First-principles data

1. HfNb2B4 [Immm]: r²SCAN surface energy of the lowest termination of the easiest face at the B-rich limit 3.38 J/m²